DFT results

Formula & Symmetry & System & Method & Remark & Result \\
\hline
HfSiO4 & F-43m & -0.75% biaxial strain in the (001) plane & DFT (PBEsol) & - & strain energy per atom 0.546 meV/atom; mean biaxial stress (tension positive) -0.511 GPa \\
WSeTe & - & 2D slab, strained +1% along both in-plane axes & CHGNet 0.3.0 (machine-learned potential) & - & strain energy per atom 1.954 meV/atom; mean in-plane 2D stress (positive = tensile) 0.922 N/m \\
Na7LiB4O10 & P1 & -2% isotropic strain within the (001) plane & DFT (PBE) & - & strain energy per atom 2.010 meV/atom; mean biaxial stress (tension positive) -1.242 GPa \\
Mg4SeTe3 & P3m1 & +0.5% biaxial strain in the (0001) plane & SevenNet-l3i5 (machine-learned potential) & - & strain energy per atom 0.312 meV/atom; mean biaxial stress (tension positive) 0.305 GPa \\
Nb4CN3 & P-3m1 & +1.5% uniaxial deformation along [0001], cell otherwise fixed & SevenNet-0 (machine-learned potential) & - & strain energy per atom 3.751 meV/atom; uniaxial tensile stress (negative in compression) 6.817 GPa \\
ordered Si0.5Ge0.5 & Imm2 & uniaxial [100] strain of +1.6% & DFT (PBEsol) & - & strain energy per atom 2.312 meV/atom; uniaxial tensile stress (negative in compression) 2.228 GPa \\
cubic SrTiO3 & Pm-3m & +1.2% uniaxial strain along [111] & DFT-LDA & - & strain energy per atom 1.409 meV/atom; uniaxial tensile stress (negative in compression) 3.490 GPa \\
carborundum (SiC) & I-4m2 & -1% isotropic strain within the (001) plane & PBE+D3(BJ)-ATM & doubtful & strain energy per atom 1.756 meV/atom \\
CaSn3O4 & - & sheet, +3% biaxial strain in its plane & DFT (PBE) & doubtful & strain energy per atom 9.797 meV/atom \\
In3GaN4 & Cm & -2.4% biaxial strain in the (100) plane & DFT (PBEsol) & - & strain energy per atom 15.18 meV/atom; mean biaxial stress (tension positive) -7.077 GPa \\
Ag2NiGeO4 & Pmm2 & +2% isotropic strain within the (001) plane & PET-OMat-S (machine-learned potential) & doubtful: it relaxed to a cell whose proportions differ from the given one's by over 8% & strain energy per atom 6.447 meV/atom; mean biaxial stress (tension positive) 4.277 GPa \\
In2GeSiO7 & Cm & +2.4% isotropic strain within the (001) plane & SevenNet-0 (machine-learned potential) & - & strain energy per atom 7.367 meV/atom; mean biaxial stress (tension positive) 3.777 GPa \\
KBSi2O6 & P212121 & -1.5% uniaxial strain along [001] & r2SCAN meta-GGA & - & strain energy per atom 1.284 meV/atom; uniaxial tensile stress (negative in compression) -2.232 GPa \\
ordered In0.625Al0.375N & C2/m & +0.5% isotropic strain within the (010) plane & SevenNet-l3i5 (machine-learned potential) & - & strain energy per atom 0.648 meV/atom; mean biaxial stress (tension positive) 1.822 GPa \\
InGa3Se3S & P3m1 & +2% isotropic strain within the (0001) plane & PET-OMAD-S+D3(BJ) (machine-learned potential) & - & strain energy per atom 6.235 meV/atom; mean biaxial stress (tension positive) 2.099 GPa \\
In3GaAsSb3 & Pmm2 & +1.8% shear strain between [100] and [010] & PW91 & - & strain energy per atom 0.484 meV/atom; shear stress 0.262 GPa \\
diarsenic trisulfide (As2S3) & - & 2D slab, uniaxially strained in-plane by +2%, normal to a shortest lattice vector & PET-MAD-S 1.6 (machine-learned potential) & - & strain energy per atom 0.647 meV/atom; uniaxial stress (tension positive) 0.193 N/m \\
ordered Sb2Te1.5Se1.5 & Cm & -2.25% isotropic strain within the (001) plane & DFT-LDA & - & strain energy per atom 6.462 meV/atom; mean biaxial stress (tension positive) -1.634 GPa \\
Mn4HgPb & P-6m2 & -2.4% isotropic strain within the (10-10) plane & SevenNet-0 (machine-learned potential) & - & strain energy per atom 5.997 meV/atom; mean biaxial stress (tension positive) -2.288 GPa \\
GeSiO4 & Pmn21 & +4.5% shear strain between [001] and [100] & rigid-ion Morse (force field) & - & strain energy per atom 7.712 meV/atom; shear stress 6.235 GPa \\
ordered In0.2Ga0.8As & Imm2 & +1% isotropic strain within the (001) plane & DFT (PBE) & - & strain energy per atom 1.351 meV/atom; mean biaxial stress (tension positive) 0.912 GPa \\
gallium monoselenide (GaSe) & - & 2D slab, strained +2.4% along both in-plane axes & DFT (PBE) & - & strain energy per atom 8.436 meV/atom; mean in-plane 2D stress (positive = tensile) 1.850 N/m \\
aluminium diboride (AlB2) & P6/mmm & +1.5% isotropic strain within the (10-10) plane & PET-OMAD-S (machine-learned potential) & - & strain energy per atom 5.445 meV/atom; mean biaxial stress (tension positive) 6.482 GPa \\
BC8 elemental tin & - & uniaxial [001] strain of -2% & GFN1-xTB (tight binding) & - & strain energy per atom 0.982 meV/atom; uniaxial tensile stress (negative in compression) -0.437 GPa \\
Sn3GeSi2N8 & Imm2 & -2.4% (010) biaxial strain, out-of-plane dimension fixed & PET-OMAD-S (machine-learned potential) & - & strain energy per atom 22.55 meV/atom; mean biaxial stress (tension positive) -14.16 GPa \\
Ba6SiGeO10 & I-42m & +0.5% biaxial strain in the (110) plane & MACE-MPA-0 (machine-learned potential) & - & strain energy per atom 0.350 meV/atom; mean biaxial stress (tension positive) 0.622 GPa \\
MoReS2Se2 & - & sheet, -0.75% biaxial strain in its plane & PET-MAD-S 1.6 (machine-learned potential) & - & strain energy per atom 1.277 meV/atom; mean in-plane 2D stress (positive = tensile) -0.928 N/m \\
CdZn3S2Se2 & Cmm2 & +0.8% biaxial strain in the (100) plane & SevenNet-0+D3(BJ) (machine-learned potential) & - & strain energy per atom 0.931 meV/atom; mean biaxial stress (tension positive) 0.830 GPa \\
bismuth orthotantalate (BiTaO4) & I4_1/amd & uniaxial [001] strain of -2% & PET-OMAD-S+D3(BJ) (machine-learned potential) & - & strain energy per atom 3.895 meV/atom; uniaxial tensile stress (negative in compression) -4.094 GPa \\
PdSeO3 & - & sheet, +1.5% biaxial strain in its plane & DFT (PBEsol) & - & strain energy per atom 0.316 meV/atom; mean in-plane 2D stress (positive = tensile) 0.282 N/m \\
forsterite (dimagnesium silicate) & Pnma & uniaxial [100] strain of +0.75% & rigid-ion Morse (force field) & - & strain energy per atom 0.259 meV/atom; uniaxial tensile stress (negative in compression) 1.022 GPa \\
ordered Sn0.25Ge0.375Si0.375 & Cm & uniaxial [001] strain of +0.8% & DFT (PBE) & - & strain energy per atom 0.464 meV/atom; uniaxial tensile stress (negative in compression) 0.727 GPa \\